Within PBEsol, Ta substituting for Pu in PuNiGa (P31m) (1 in 9) (remark: not the ground state) is found to have a lattice constant a of 6.612 Å, a c lattice constant of 3.926 Å, an average bond length at the dopant site (15 nearest neighbors) of 3.011 Å and a change in average atomic volume of -2.017 %.

Within r2SCAN, Sr at the Ru position (Sr_Ru) in modified-fluorite ruthenia (1/8 substitution) is found to have a lattice constant a of 4.950 Å, an average bond length at the dopant site (6 nearest neighbors) of 2.356 Å and a change in average atomic volume of 7.027 %.

S substituting for N (site 2 of 3) in In4N3P (Pm) (1 in 12) was studied in r2SCAN, where its lattice constant a equals 6.126 Å, its b equals 3.738 Å, its c lattice constant equals 6.456 Å, its average bond length at the dopant site (4 nearest neighbors) equals 2.552 Å and its change in average atomic volume equals 3.863 %.

Within r2SCAN, Y3CBi (P4/mbm) is found to have a lattice constant a of 6.936 Å, a c lattice constant of 4.935 Å, a crystal density of 6.823 g/cm^3, a mean distance to the closest neighbouring atom of 2.635 Å and a min. internuclear distance of 2.464 Å.

Within PBEsol, Ta at the Rh position (Ta_Rh) in NbRh3 (Pm-3m) (3.7% Ta-doped) is found to have a lattice constant a of 3.859 Å, an average bond length at the dopant site (12 nearest neighbors) of 2.760 Å and a change in average atomic volume of 1.081 %.

AuCu2Sn3 (P63/mmc) was studied in PBEsol, where its lattice constant a equals 4.187 Å and its c lattice constant equals 15.52 Å.

Tl at the Ga position (Tl_Ga) in CaRh2GaSi (P4/nmm) (1/6 substitution) was studied in r2SCAN, where its lattice constant a equals 4.152 Å, its c lattice constant equals 10.09 Å, its average bond length at the dopant site (4 nearest neighbors) equals 2.687 Å and its change in average atomic volume equals 1.711 %.

P4N6O (Pnnm) was studied in r2SCAN, where its lattice constant a equals 6.115 Å, its b equals 6.859 Å and its c lattice constant equals 6.839 Å.

Ba2Nb2O7 (P21) was studied in r2SCAN, where its lattice constant a equals 4.019 Å, its b equals 6.015 Å and its c lattice constant equals 13.78 Å.

F substituting for O in MgCoO3 (R-3) (1 in 24) was studied in r2SCAN, where its lattice constant a equals 4.884 Å, its c lattice constant equals 13.57 Å, its average bond length at the dopant site (4 nearest neighbors) equals 2.055 Å and its change in average atomic volume equals 0.575 %.

Within r2SCAN, I at the Se position (I_Se) (next to 4 Cd) in Cd2ZnS2Se (R3) (1/4 substitution) is found to have a lattice constant a of 7.148 Å, a c lattice constant of 20.48 Å, an average bond length at the dopant site (4 nearest neighbors) of 2.972 Å and a change in average atomic volume of 3.399 %.

Sn7SiGe8 (P1) was studied in r2SCAN, where its lattice constant a equals 4.282 Å, its b equals 7.397 Å and its c lattice constant equals 14.64 Å.

Within r2SCAN, Cu at the Zn position (Cu_Zn) (8-fold site) in Sr2Ag4Zn3In (C222) (1/9 substitution) is found to have a lattice constant a of 6.340 Å, a b of 6.305 Å, a c lattice constant of 11.22 Å, an average bond length at the dopant site (8 nearest neighbors) of 2.913 Å and a change in average atomic volume of -0.587 %.

silver aluminium diselenide (Fdd2) was studied in HSE06, where its lattice constant a equals 8.497 Å, its b equals 8.498 Å, its c lattice constant equals 10.97 Å, its crystal density equals 4.910 g/cm^3, its mean distance to the closest neighbouring atom equals 2.466 Å and its average distance from Al to its 4 nearest neighbors equals 2.397 Å. In experiments on AgAlSe2 (chalcopyrite, I-42d), the density is 5.07 g/cm³ (X-ray).

Within r2SCAN, Ti2AlSn (P4/mmm) is found to have a lattice constant a of 4.091 Å and a c lattice constant of 4.168 Å.

Hf at the Zn position (Hf_Zn) in Cu2ZnGeTe4 (I-4) (1/4 substitution) was studied in r2SCAN, where its lattice constant a equals 6.065 Å, its c lattice constant equals 12.13 Å, its average bond length at the dopant site (4 nearest neighbors) equals 2.741 Å and its change in average atomic volume equals 2.557 %.

SnSbTe3 (P21/m) was studied in r2SCAN+rVV10, where its lattice constant a equals 7.303 Å, its b equals 4.256 Å, its c lattice constant equals 10.42 Å, its crystal density equals 6.388 g/cm^3, its mean distance to the closest neighbouring atom equals 2.999 Å and its lattice angle β of the conventional cell equals 90.62 °.

Within r2SCAN, Hf substituting for Sc in Sc2Pt5Ge (Pbam) (1 in 8) is found to have a lattice constant a of 5.659 Å, a b of 11.36 Å, a c lattice constant of 3.992 Å, an average bond length at the dopant site (12 nearest neighbors) of 2.838 Å and a change in average atomic volume of 0.454 %.

Within r2SCAN, Ti2FeRh2CuAl2 (P-4m2) is found to have a lattice constant a of 4.224 Å and a c lattice constant of 6.007 Å.

Within PBEsol, Ba3Al2Ge4 (C2/m) is found to have a lattice constant a of 12.92 Å, a b of 4.327 Å, a c lattice constant of 8.996 Å, a crystal density of 5.293 g/cm^3, a mean distance to the closest neighbouring atom of 2.811 Å and a lattice angle β of the conventional cell of 109.3 °.

Mg2NiBr6 (C2/m) was studied in r2SCAN+rVV10, where its lattice constant a equals 14.05 Å, its b equals 3.760 Å and its c lattice constant equals 9.018 Å.

Within r2SCAN, zinc-blende magnesium telluride is found to have a lattice constant a of 6.465 Å. In the lab, it shows a = 6.42 Å (zincblende).

Within r2SCAN, ordered In0.5Ga0.25Al0.25P (Pm) is found to have a lattice constant a of 6.976 Å, a b of 4.013 Å and a c lattice constant of 13.30 Å.

strontium hexafluorogermanate (R-3) was studied in PBEsol, where its lattice constant a equals 5.655 Å and its c lattice constant equals 14.57 Å.